Simulation summary

compound, space group, system, theory, remark, result
In2Ba3O5Se, No. 123, "neutral Cu in an interstitial position (Cu(i)), 33-atom cell, from the pure elements", rev-vdW-DF2, doubtful: it includes the strain energy of another functional's geometry, defect formation energy 2.52 eV
RuV2Ti, No. 216, -, DFT-HSE06, -, density of states within about 0.2 eV of the Fermi level 0.936 states/eV per atom; mean Fermi velocity 4.521 10⁵ m/s
Mn4CuS8, F-43m, "(001) surface, 4.6 Å film", DFT-r2SCAN, not the ground state, mean distance to the nearest neighbour 2.302 Å; distance between the film's outermost nuclei 2.679 Å; shortest distance between two atoms 2.278 Å
LiZrRhPb, F-43m, "(110) surface, 6.9 Å film", HISS+SOC, -, ionization energy 3.27 eV
In6P2AsSb3, No. 25, "Cd at the In position (Cd(In)) (site 6 of 6), 1 in 12", DFT-r2SCAN, -, substitution energy 0.64 eV
CdMg3S2Se2, No. 35, "neutral Se vacancy (V(Se)), 32-atom cell, from the pure elements", DFT-PBEsol, -, defect formation energy 3.27 eV
Ga2Ni4Y2Sr, No. 12, "(010) surface, 4.1 Å film", DFT-HSE06, -, work function 2.69 eV
Ti2ZnN, P63/mmc, "Hg substituting for Zn, 25% Hg", DFT-PBEsol, -, density of states within about 0.4 eV of the Fermi level 0.537 states/eV per atom
In2RhBa, No. 63, "(001) surface, 12.0 Å film", rMS-RPBEl, -, work function 3.41 eV
GaMg8, No. 139, -, DFT-PBEsol, -, energy of formation -0.02 eV/atom
dicalcium stannate, No. 55, "vanadium at the Ca position, 1 in 8", optB86b-vdW, doubtful: it includes the strain energy of another functional's geometry, substitution energy 3.83 eV
Au4Pd4Hf, No. 139, -, DFT-r2SCAN, -, volume 16.5 Å³/atom
SnSc8SiGe2S4, No. 12, -, DFT-r2SCAN, -, energy of formation -1.44 eV/atom
PtRh2S4, I41/amd, -, DFT-HSE06, -, density of states within about 0.4 eV of the Fermi level 0.408 states/eV per atom
NiMn2Cr, No. 123, "(110) surface, 4.1 Å film", optB88-vdW, doubtful, work function 4.52 eV
Sc5Si2Bi, Fmmm, -, DFT-PBEsol, -, density of states within about 0.4 eV of the Fermi level 1.202 states/eV per atom
cupric selenate, No. 15, "Nb at the Se position (Nb(Se)), 1 in 6", DFT-r2SCAN, -, lattice constant a 7.886 Å; lattice constant b 5.848 Å; lattice constant c 7.686 Å; mean distance from the doped site to its 4 nearest neighbours 1.849 Å; change in volume per atom 2.775 %
Mn2PtPd2Co4, No. 12, -, SevenNet-l3i5 (machine-learned potential), -, volume 13.1 Å³/atom
L12 Ni3Fe, Pm-3m, -, PBEsol+DMFT, -, largest lasting moment of a d shell in the paramagnet 2.525 μB; largest instantaneous moment of a d shell 2.747 μB
SrRhBi, P21/m, "(010) surface, 4.5 Å film", HSEsol, -, calculated band gap 0.00 eV
Al8Cu3Ru, No. 221, "Zn at the Cu position (Zn(Cu)), 1 in 6", rev-vdW-DF2, -, density of states within about 0.4 eV of the Fermi level 0.405 states/eV per atom
Ni4SrSbAs2, No. 123, "neutral Sr interstitial (Sr(i)), 32-atom cell", DFT-HSE06, -, density of states within about 0.4 eV of the Fermi level 0.552 states/eV per atom
MoZr2O6, No. 12, -, DFT-r2SCAN, -, reflectance at 589 nm 18.39 %; refractive index at 589 nm 2.493; extinction coefficient at 589 nm 0.133; refractive index at 193 nm 2.428; extinction coefficient at 193 nm 0.955
CuRh4Sc3, No. 166, "(10-10) surface, 6.4 Å film", rev-vdW-DF2, -, work function 4.11 eV
Sn4SbAs2, No. 121, "(101) surface, 5.2 Å film", DFT-PBEsol, -, work function 4.48 eV
Al3IrNb2, -, "slab model of the (10-10) surface, about 9 Å thick (on the ordered crystal's own axes), with Co for the outermost Al", DFT-r2SCAN, doubtful: the cell isn't fully relaxed, density of states within about 0.2 eV of the Fermi level 0.421 states/eV per atom; spin polarisation near the Fermi level 0.87 %; largest spin moment on one atom 1.953 μB
VTiGe, No. 62, "(001) surface, 16.0 Å film", DFT-r2SCAN, -, mean distance to the nearest neighbour 2.533 Å; distance between the film's outermost nuclei 14.44 Å; shortest distance between two atoms 2.486 Å
NiCa2C2, No. 164, -, DFT-PBEsol, -, lattice constant a 4.427 Å; lattice constant c 4.943 Å; density 3.223 g/cm³; mean distance to the nearest neighbour 1.936 Å; shortest distance between two atoms 1.333 Å
ZnTiSc2N, No. 123, "neutral Ti-on-Zn antisite (Ti(Zn)), 30-atom cell", BLYP, -, density of states within about 0.4 eV of the Fermi level 0.803 states/eV per atom
Sn2YCa, No. 123, -, AM05, -, density of states within about 0.4 eV of the Fermi level 0.595 states/eV per atom
VZr2C, No. 194, "(11-20) surface, 4.8 Å film", DFT-PBEsol, -, work function 3.29 eV
PdTl2Br6, Fm-3m, -, PET-MAD-S 1.6 (machine-learned potential), -, shear modulus (Hill average) 8.72 GPa; Young's modulus (Hill average) 22.54 GPa; elastic constant C11 27.23 GPa; elastic constant C12 13.49 GPa; elastic constant C44 10.23 GPa; highest zone-centre vibration of the computed cell 257.6 cm⁻¹